zinc-blende GaAs (F-43m), C on As's site next to Ga on As's site, charge 0, spin 1/2, about Cs symmetry, nucleus: As with 4 Ga at 2.45 to 2.47 Å, 4.02 Å from the atom with the most spin, mean of 2 alike by r2SCAN on HSE06 geometries (remark: probably depends on the cell's size; the isotropic part lacks core polarization; in a test radical the isotropic part was over 25% off the all-electron value) -> isotropic part of the ⁷⁵As hyperfine interaction 39.3 MHz, axial component T of the As-75 hyperfine tensor (A∥ = a_iso + 2T) 24.0 MHz